compound; system; functional; remark; harmonic O–H stretch wavenumber [1/cm]; O–H bond distance [Å]; net charge on H by Bader partitioning [e]
hydrogen interstitial (H_i) in a-In-W-Zn-O with In:W:Zn = 3:1:2; q = -1, O–H group with O–Zn = 1.99 Å, O–In = 2.31, 2.35 Å, H···O = 1.75 Å to the next O; DFT-r2SCAN; "a learned potential made the glass; this method's wavenumbers just missed their lab check"; 3248; 0.988; 0.61
interstitial H in amorphous Sn-Zn oxide (Sn:Zn = 1:1); charge +1, as a hydroxyl whose O is bonded to Zn at 1.94 Å, Sn at 2.13 Å, with the next O 1.85 Å from H; DFT-r2SCAN; "a learned potential made the glass; this method's wavenumbers just missed their lab check"; 3376; 0.983; 0.61
H_i in a-In-Al-O (In:Al = 2:1); in charge state -1, bonded as H–O(Al)2 with O–Al distances 1.84, 1.87 Å, next O 1.68 Å from H; DFT-r2SCAN; "a learned potential made the glass; this method's wavenumbers just missed their lab check"; 3062; 0.994; 0.63
interstitial H in amorphous In-Mg oxide (In:Mg = 5:1); charge +1, as a hydroxyl whose O is bonded to In at 2.11 Å, In at 2.21 Å, In at 2.48 Å, with the next O 1.55 Å from H; DFT-r2SCAN; "a learned potential made the glass; this method's wavenumbers just missed their lab check"; 2863; 1.005; 0.62
hydrogen interstitial (H_i) in a-In-Sn-Zn-O with In:Sn:Zn = 1:1:1; q = +1, O–H group with O–Zn = 1.92 Å, O–In = 2.07, 2.58 Å, H···O = 1.58 Å to the next O; DFT-r2SCAN; "a learned potential made the glass; this method's wavenumbers just missed their lab check"; 2975; 1.002; 0.63
hydrogen interstitial (H_i) in a-In-Ga-Zn-O with In:Ga:Zn = 3:1:2; charge state q = +1, hydroxyl with r(O–Zn) = 1.92, 2.03, 2.15 Å and r(H···O) = 2.11 Å to the next O; DFT-r2SCAN; "a learned potential made the glass; this method's wavenumbers just missed their lab check"; 3614; 0.973; 0.61
hydrogen interstitial (H_i) in a-In-Ga-Sn-O with In:Ga:Sn = 1:1:1; defect charge -1, hydroxyl bridging Sn and In via its O, with bonds of 2.13 and 2.34 Å respectively, H to next O 2.25 Å; DFT-r2SCAN; "a learned potential made the glass; this method's wavenumbers just missed their lab check"; 3684; 0.969; 0.57
interstitial H in amorphous In-Ga-Mg oxide (In:Ga:Mg = 1:1:1); charge +1, as a hydroxyl whose O is bonded to Ga at 1.83 Å, Mg at 1.96 Å, with the next O 1.67 Å from H; DFT-r2SCAN; "a learned potential made the glass; this method's wavenumbers just missed their lab check"; 3391; 0.979; 0.64
H_i in a-Sn-Zn-O (Sn:Zn = 1:2); in charge state +1, bonded as H–O(Zn)2 with O–Zn distances 1.96, 2.03 Å, next O 1.65 Å from H; DFT-r2SCAN; "a learned potential made the glass; this method's wavenumbers just missed their lab check"; 3056; 0.997; 0.62